{"compound": "β-Si3N4(10-10) with 4.5 NH2 and 4.5 NH per nm², after replacing 1.5 NH2 per nm² by Cl", "system": "1.32 nm² cell", "method": "r²SCAN+rVV10", "mean Bader charge before the modification (surface Si bonded to 1 Cl of the added atoms) [e]": 3.21, "mean Bader charge after the modification (surface Si bonded to 1 Cl of the added atoms) [e]": 3.17, "mean length of the intact back bonds to N before the modification (surface Si bonded to 1 Cl of the added atoms) [Å]": 1.733, "mean length of the intact back bonds to N after the modification (surface Si bonded to 1 Cl of the added atoms) [Å]": 1.719}